Simulation summary

Ti3Sn2N5 in C2/m, (100) surface, 10.0 Å film; PBEsol; density of states within about 0.2 eV of the Fermi level: 0.257 states/eV per atom
orthorhombic Ti<sub>2</sub>MoGe<sub>6</sub> in C222; LDA; density of states within about 0.2 eV of the Fermi level: 0.316 states/eV per atom